{"formula": "NbSe2Br2", "sg": "C2/m", "xc": "HSE06", "calculated smallest direct gap [eV]": 1.84, "calculated Eg^SOC [eV]": 1.80}